Within GGA-PBE, YSc2AlN4 in R3m is found to have a formation energy of -1.57 eV/atom.
B6As in R-3m was studied in GGA-PBEsol, where its mean electronic relative permittivity equals 7.751, its long-wavelength refractive index (mean over directions) equals 2.784 and its birefringence (extraordinary less ordinary index) equals 0.041.
Within DFT-LDA, the neutral Ga_As defect (next to 3 Ga and 1 In) in In4Ga2P3As3 in P1 (cell size N_atoms = 24) is found to have a calculated gap between filled and empty levels of 0.000 eV.
Within GGA-PBEsol, BPS4 in I-4 is found to have a static dielectric constant of 8.4.
Within MACE-MPA-0+D3(BJ) (machine-learned potential), SnGeO4 in I41md is found to have a volume of 11.0 Å³/atom.
Within GGA-PBEsol, ZrTiSnSiO8 in I-4m2 (remark: doubtful: it includes the strain energy of another functional's geometry) is found to have a formation energy of -2.54 eV/atom.
Within HSEsol, ZnCdV2O7 in C2 (remark: doubtful: it includes the strain energy of another functional's geometry) is found to have an energy of mixing from Cd2V2O7 and Zn2V2O7 in the C2/m structure of 7.326 meV/atom.
The (0001) surface of hexagonal La2O3 in P-3m1 (6.2 Å thick layer) was studied in PBE0@PBE, where its calculated smallest direct gap equals 6.205 eV. In experiments on La2O3 (C-form, Ia-3), the optical gap is 5.6 eV (film, onset of strong absorption, UV absorption edge).
The neutral V_N defect (next to 4 Al, 1 Ga and 1 Sc) in ScGaAl6N8 in C2/m (cell size N_atoms = 48) was studied in GGA-PBEsol (remark: doubtful), where its net spin moment of the cell equals 0.999 μB.
Within MACE-MPA-0 (machine-learned potential), IrRuSe4 in P21/c is found to have a volume of 18.3 Å³/atom.
Within r2SCAN+rVV10, a 2D slab of Sb2Te3 in R-3m (N = 2 layers) is found to have an electron affinity of 4.22 eV.
MgAu2TiGe2 in R3m was studied in PET-OMat-S (machine-learned potential), where its elastic constant C11 equals 143.6 GPa, its elastic constant C12 equals 87.48 GPa, its elastic constant C13 equals 80.30 GPa, its elastic constant C33 equals 132.2 GPa and its elastic constant C44 equals 10.85 GPa.
Within DFT-LDA, the neutral V_Al defect (site 2 of 5) in CuAl5 in P-3m1 (48-site supercell, μ_Al at the Al-rich limit) (remark: doubtful: it includes the strain energy of another functional's geometry) is found to have a formation energy of 1.05 eV.
The (100) surface of In2GaSb3 in I-4m2 (4.5 Å thick layer) was studied in DFT-LDA, where its ionization energy equals 4.79 eV.
A neutral C vacancy (site 3 of 3) in SnSi5C6 in P31m (36-atom cell) was studied in B3LYP (remark: doubtful), where its calculated widest gap near the Fermi level equals 1.580 eV, its net spin moment of the cell equals 0.500 μB and its largest spin moment on one atom equals 0.039 μB.
Within r²SCAN, the (11-20) surface of ScBC in P6_3/mmc (7.3 Å thick layer) is found to have a work function of 3.42 eV.